With PET-MAD-S 1.6+D3(BJ) (machine-learned potential), we obtain for monoclinic BiSb₃Se₂Te₄ in No. 8 a shear modulus (Hill average) of 17.29 GPa, a Young's modulus (Hill average) of 43.07 GPa and a Poisson's ratio (Hill average) of 0.245.
Calculations on ZnSiN2 in P3m1 with revPBE+D3 yield a theoretical widest gap near the Fermi level of 0.652 eV and a theoretical gap between filled and empty levels of 0.652 eV.
With PBE, we obtain for rutile VO₂(100) surface in No. 136 (6.9 Å film) a surface energy of 0.52 J/m².
With PBE, we obtain for As at the Si position (next to 4 Hf, 2 Si and 3 Ti) in monoclinic TiHfSi₂ in No. 11 (1 in 16) (remark: doubtful: the average over energy may be far from the value at the Fermi level itself, and can even change the other way) a density of states within about 0.4 eV of the Fermi level of 0.378 states/eV per atom.
Calculations on a (112̄0) thin film of CdSiP₂ (about 8 Å thick (on the ordered crystal's own axes), with As for the outermost P) with HSE06 yield an electron affinity of 4.32 eV.
Calculations on monoclinic Ge₄Si(100) surface in No. 12 (5.7 Å film, hydrogen-capped) with LDA yield an electron affinity of 3.16 eV.
Calculations on hexagonal Sn₂Cu₃Ni₃ in No. 187 with PBE yield a density of states within about 0.4 eV of the Fermi level of 0.530 states/eV per atom.
With HSE06@PBE, we obtain for the (100) surface of monoclinic InGaO3 in C2/m (12.7 Å film) an electron affinity of 4.56 eV.
With PBE+D3, we obtain for the (110) surface of zinc-blende SnC in F-43m (3.6 Å film, hydrogen-capped) an ionization energy of 4.99 eV.
Calculations on the (001) surface of epsilon-Ag3Sn in Pmmn (15.8 Å film) with optB88-vdW yield a density of states within about 0.2 eV of the Fermi level of 0.300 states/eV per atom.
Calculations on Si at the Ga position (site 5 of 5) in triclinic AlGa₅Sb₆ in No. 1 (1 in 10) with PBE yield a substitution energy of 1.03 eV.
Calculations on orthorhombic NaKTe(001) surface in No. 62 (18.8 Å film) with PBE yield an ionization energy of 3.56 eV.
Experimentally, TiSi (Pnma) has a formation enthalpy of -39.2 kcal/mol (orthorhombic). With SevenNet-l3i5 (machine-learned potential), we obtain for B27 TiSi a formation energy of -0.80 eV per atom.
With PBEsol, we obtain for a neutral O vacancy (site 1 of 2) in rhombohedral GaAl₃O₆ in No. 146 (40-atom cell) a mean outward shift of the defect site's first shell of neighbours of -0.033 Å and a largest shift of a host atom of 0.152 Å.
Calculations on orthorhombic TiSiO₄(100) surface in No. 31 (8.4 Å film) with PBE yield a theoretical smallest direct gap of 2.204 eV.
Calculations on NbWSi4 in C2/m with PBE yield a shortest distance between two atoms of 2.646 Å.